Simulation summary

1. orthorhombic C₂CaIr₂ (space group Fddd, #70): MACE-MPA-0 (machine-learned potential) cell volume per atom 14.1 Å^3/atom